SnMn2CaO6 (space group R3), In replacing Sn (InSn), substituted fraction x = 1/4 / DFT (PBEsol) / substitution energy: -0.04 eV
Ga3Rh4Sc (space group R-3m), Ni replacing Rh (NiRh) (8-fold site), substituted fraction x = 1/16 / MACE-MPA-0 (machine-learned potential) / substitution energy: 0.94 eV
MoTiN2 (space group P-3m1), P replacing N (PN), substituted fraction x = 1/18 / r2SCAN meta-GGA / substitution energy: 3.12 eV
IrNbTa2 (space group P42/mmc), Pt replacing Ir (PtIr), substituted fraction x = 1/8 / optB88-vdW (remark: doubtful: it includes the strain energy of another functional's geometry) / substitution energy: 0.10 eV
ordered Cd0.5Hg0.5S (space group P3m1), Bi replacing S (BiS) (next to 4 Cd), substituted fraction x = 1/16 / MACE-MPA-0 (machine-learned potential) / substitution energy: 2.09 eV
Ga6ScLa (space group P4/mmm), Sn replacing Ga (SnGa) (next to 8 Ga and 4 La), substituted fraction x = 1/24 / r2SCAN-L (remark: doubtful: it includes the strain energy of another functional's geometry) / substitution energy: 0.12 eV
chalcopyrite copper indium telluride, Si replacing In (SiIn), substituted fraction x = 1/8 / r2SCAN meta-GGA / substitution energy: 2.03 eV
epsilon-tricobalt nitride, Al replacing Co (AlCo), substituted fraction x = 1/18 / SOGGA (remark: doubtful: it includes the strain energy of another functional's geometry) / substitution energy: -0.75 eV
In4ScY3N8 (space group Cm), Cd replacing In (CdIn) (site 3 of 4), substituted fraction x = 1/8 / MACE-MPA-0 (machine-learned potential) / substitution energy: 0.52 eV
TiHfS2Se2 (space group C2/m), N replacing S (NS), substituted fraction x = 1/12 / r2SCAN+D3(BJ) / substitution energy: 1.24 eV
AlIn3Cu4Se8 (space group P1), Ge replacing In (GeIn) (site 3 of 3), substituted fraction x = 1/6 / r2SCAN meta-GGA (remark: doubtful) / substitution energy: 1.72 eV
Al3NP2 (space group Imm2), C replacing N (CN), substituted fraction x = 1/9 / OFR2 (remark: doubtful: it includes the strain energy of another functional's geometry) / substitution energy: 2.85 eV